DFT results

r2SCAN+rVV10 run on orthorhombic Cl2 H1 Rb1 (space group Pnnm, no. 58) finished: ρ = 2.11 g/cm3, E_coh = 2.91 eV per atom